Task: estimate the r2SCAN result for Ta₆MoN₇ in P6̄, hexagonal.
Answer: atomic volume 10.7 A^3/atom

Task: estimate the r2SCAN+U result for BeCoRhO4 in Pnma.
Answer: net magnetic moment μ 0.29 μB per atom

Task: estimate the G0W0 with spin-orbit coupling result for NaLiZn2As2 in I-42d.
Answer: calculated electronic band gap 1.04 eV

Task: estimate the r2SCAN result for Ca₂PbSnSi₂O₁₀ in P1̄, triclinic.
Answer: G 58 GPa and Young's modulus 150 GPa